Simulation summary

## AlAg₃Sr (Cmcm)
DFT (r2SCAN) results
C_abs/V of a small sphere in water (400–700 nm): 27 μm²/μm³
C_abs/V of a small sphere in water (700–1350 nm): 3.8 μm²/μm³

## TlPt₄Ca (F4̄3m)
DFT (r2SCAN) results
C_abs/V of a small sphere in water (400–700 nm): 11 μm²/μm³
C_abs/V of a small sphere in water (700–1350 nm): 4.8 μm²/μm³